DFT results

r²SCAN run on ordered ReNi2Ga0.5Al0.5(100) surface (No. 12), 7.1 Å thick film (remark: doubtful: it includes the strain energy of another functional's geometry) finished: surface energy per unit area = 2.40 J/m²